* H adatom on Rh(111) already carrying 9.9 CO species/nm², A = 1.01 nm²: rev-vdW-DF2 shortest bond from adsorbate H to surface Rh 1.85 Å